DFT results

Al1 Li2 O4 Sc1 (I-4m2, #119)
functional: r2SCAN meta-GGA
lowest optical phonon frequency ω_opt(Γ): 148 cm^-1
highest zone-centre vibrational wavenumber excluding the longitudinal-optical (LO) shift: 614 cm^-1

Br1 Cl5 Pt3 (P1, #1)
functional: r2SCAN+rVV10
lowest optical phonon frequency ω_opt(Γ): 49 cm^-1
highest zone-centre vibrational wavenumber excluding the longitudinal-optical (LO) shift: 358 cm^-1

C-type AlP3O9
functional: r2SCAN+rVV10
lowest optical phonon frequency ω_opt(Γ): 62 cm^-1
highest optical phonon frequency for q → 0 including the nonanalytic term: 1358 cm^-1

C4 N3 Ni1 (Fmmm, #69)
functional: r2SCAN+rVV10
lowest optical phonon frequency ω_opt(Γ): 55 cm^-1
highest optical phonon frequency for q → 0 including the nonanalytic term: 2293 cm^-1